{"formula": "the reaction SiH2CH3* → SiHCH3* + H* on Ru(0001)", "xc": "RPBE//rev-vdW-DF2", "remark": "not checked against measurements; a bond is so stretched that an adsorbate may be little more than its pieces", "reaction energy (each species adsorbed separately) [eV]": -0.12}
{"formula": "amorphous Si3N4 with 4.3 NH2 and 4.3 NH per nm²", "case": "reaction C3H8Cl2NSi* + H* → C3H9Cl2NSi at a full inhibitor layer of trichloro(propyl)silane (bound by Si(nPr)Cl3 + H* → SiC3H7Cl2* + HCl; 2.6 per nm²), 1.16 nm² cell", "xc": "transition-state theory on r²SCAN+rVV10", "remark": "this method missed its lab check on layers' densities and losses; its edge-sharing tetrahedra may be unusually reactive; one patch of a glass that a learned potential made; other bonds change too; the slab has a lower form", "log10 of the reverse rate constant in s⁻¹ (250 °C)": 7.2, "Arrhenius activation energy of desorption of the gaseous product (250 °C) [eV]": 0.80, "log10 of the prefactor of desorption of the gaseous product in s⁻¹ (250 °C)": 18.2, "log10 of the rate constant of desorption of the gaseous product in s⁻¹ (250 °C)": 10.5}
{"formula": "molybdenum at the Σ5 [001](210) symmetrical tilt grain boundary in fcc iridium", "case": "dopant on Ir site, 3.03 dopant atoms/nm²", "xc": "DFT-r2SCAN", "shortest Mo-Ir distance [Å]": 2.58, "Bader charge of the Mo solute [e]": 1.22, "expansion normal to the boundary, relative to the clean one [Å]": 0.01}
{"formula": "Na atom dissolved interstitially in amorphous Si4O5N2", "case": "q = +1 e, Fermi level in mid-gap, arithmetic mean over the global-minimum sites of the cells", "xc": "HSE06 on r²SCAN geometries", "remark": "not checked against measurements; a learned potential made the glass", "solution energy (against a free Na atom) [eV]": -2.53}